formula, space group, method, remark, ΔHf [eV/atom]
Ti2WNi, P4/mmm, DFT-LDA, -, -0.24
Sc4Nb4Sn3Ge, I4mm, HSE06 hybrid DFT, -, -0.56
La2YMg, Pmmm, rev-vdW-DF2, -, 0.00
AuAlS2, I-42d, DFT-LDA, -, -0.70
LiHfRhSi, F-43m, DFT-LDA, -, -0.82
HfRuIrAl, F-43m, PET-OMAD-S (machine-learned potential), -, -0.93
Ti2Ge, I4/mmm, HSE06 hybrid DFT, doubtful: it includes the strain energy of another functional's geometry, -0.62
InAlBAs3, P3m1, DFT-LDA, -, 0.03